Ca2NiSn6 (space group Fm-3m) / r2SCAN / crystal density 6.20 g/cm^3 / E_compound − E_competing phases 160 meV/atom / energy of cohesion 3.41 eV/atom / D(EF) 0.41 per eV per atom
tungsten copper silicide (W8CuSi15) (space group P4mm, no. 99) / r2SCAN / crystal density 10.08 g/cm^3 / energy of cohesion 5.98 eV/atom / D(EF) 0.262 per eV per atom